Simulation summary

Calculations on Cr4N [Cmmm] with SCAN+rVV10 yield a density of states within about 0.2 eV of the Fermi energy of 1.098 states/eV per atom.

With DD-RSH-CAM, we obtain for LaHgPO [P4/nmm] a calculated minimum vertical band gap of 1.171 eV.

Calculations on AgInSnS4 [I-4] with LDA (remark: without LO-TO splitting) yield a highest phonon wavenumber at q = 0 (without LO–TO splitting) of 343 cm⁻¹.

With r²SCAN, we obtain for CsRbCdZn2O4 [Cm] a formation energy from the elements of -1.43 eV atom⁻¹.

With HISS+SOC, we obtain for In5AlAs2Sb4 [P3m1] a cell volume per atom of 31.1 Å^3/atom.

With TASK, we obtain for HfThCl8 [I-4m2] a conduction-band effective mass of 3.11 mₑ.

Calculations on Sc2Zn3Ge [R-3m] with GGA-PBEsol yield a calculated band gap Eg of 0.00 eV.

With HSEsol, we obtain for Y2RuCoZn [Imm2] a calculated band gap Eg of 0.00 eV.

With GGA-PBEsol, we obtain for ordered BaSn0.5Ge0.5 [Amm2] (+0.75% biaxial strain in the (001) plane) a wavenumber of the lowest-lying optical phonon at the Brillouin zone centre (negative if imaginary) of 63.78 cm⁻¹.

With LDA, we obtain for ordered CdS0.25Se0.5Te0.25 [P-4m2] (remark: without LO-TO splitting) a highest phonon wavenumber at q = 0 (without LO–TO splitting) of 258 cm⁻¹.

With GGA-PBEsol, we obtain for Ti4CoCuAl4 [Amm2] a formation energy from the elements of -0.39 eV atom⁻¹.

With r²SCAN+rVV10, we obtain for ordered Mg0.2Zn0.8Te [I-4m2] a cell volume per atom of 29.1 Å^3/atom.

Calculations on montroydite (HgO) [Pnma] (-2% biaxial strain in the (001) plane) with rVV10 yield an E_strain of 3.452 meV atom⁻¹ and an average in-plane normal stress (+ tensile, − compressive) of -1.603 GPa.

With GGA-PBEsol, we obtain for LiZnPtSn [F-43m] a calculated band gap Eg of 0.00 eV.

Calculations on Ti5VNiPd [Pmm2] (+4.5% biaxial strain in the (100) plane) with rMS-RPBEl yield a density of states within about 0.2 eV of the Fermi energy of 1.196 states/eV per atom, an E_strain of 46.24 meV atom⁻¹ and an average in-plane normal stress (+ tensile, − compressive) of 9.815 GPa.

With GGA-PBEsol, we obtain for RhAg [P-3m1] (on the lattice of RhPd) an electrical resistivity at 300 K of 8.7 μΩ cm.

Calculations on ZrVN2 [Pmma] with HSE06 yield a calculated band gap Eg of 0.00 eV.

Calculations on K2HfCl4Br2 [I4/m] with evGW0@r²SCAN yield a calculated minimum vertical band gap of 7.029 eV.

Calculations on NiAs-type IrSn [P63/mmc] (+1% biaxial strain in the (11-20) plane) with HSE06 yield a wavenumber of the lowest-lying optical phonon at the Brillouin zone centre (negative if imaginary) of 104.5 cm⁻¹.

With r²SCAN, we obtain for Ta2InC [R3m] (remark: without LO-TO splitting) a highest phonon wavenumber at q = 0 (without LO–TO splitting) of 651 cm⁻¹.

With r²SCAN, we obtain for AlGa2NO7 [Cm] a cell volume per atom of 11.0 Å^3/atom.

Calculations on AlNbO4 [P2_1/c] (on the lattice of ScNbO4) with RS-DDH yield a calculated band gap Eg of 3.45 eV.

Calculations on CuIn2 [Fm-3m] with r²SCAN yield a formation energy from the elements of -0.07 eV atom⁻¹.

With GGA-PBEsol, we obtain for RbCsGaF5 [Pmmm] a cell volume per atom of 19.9 Å^3/atom.

Calculations on CdCoOS [P4/nmm] with GGA-PBEsol yield a formation energy from the elements of -0.51 eV atom⁻¹.

Calculations on Ca2TlInBr5Cl [P1] with GGA-PBEsol yield a B0 of 21 GPa.

With PET-OMat-S (machine-learned potential), we obtain for ordered Ba0.125Sr0.875Sn2 [Pm] a formation energy from the elements of -0.50 eV atom⁻¹.

Calculations on CaScSe2 [P4/mmm] (on the lattice of CaYSe2) with LDA yield a density of states within about 0.2 eV of the Fermi energy of 0.439 states/eV per atom and a Fermi-surface average of vF of 5.341 10⁵ m/s.

Calculations on SnPbSeTe [Pmn2_1] with PBEsol0 yield a calculated band gap Eg of 1.45 eV.

With GGA-PBEsol, we obtain for HfW [P2_1/m] (on the lattice of TiW) a λep of 0.632 and an electron mean free path at room temperature of 4.859 nm.

With r²SCAN+rVV10, we obtain for H4SnNBr3 [R3] a cell volume per atom of 22.0 Å^3/atom.

With r²SCAN, we obtain for Sc2AgCu [Cmcm] a λep of 0.452 and an electron mean free path at room temperature of 4.295 nm.